Computed values

gas-phase abstraction by OH from Cu(N,N'-dimethylacetamidinate), giving Cu(CH3NC(CH2)NCH3) + H2O, Me-amd: N,N'-dimethylacetamidinate
functional: ωB97X-D3(BJ)
Hirshfeld charge of Cu in the first product: 0.38 e
length of the new oxygen–hydrogen bond in the second reaction product: 0.96 Å
Mayer bond order of the second product's new oxygen–hydrogen bond: 1.00
partial atomic charge of oxygen in the second product (Hirshfeld method): -0.33 e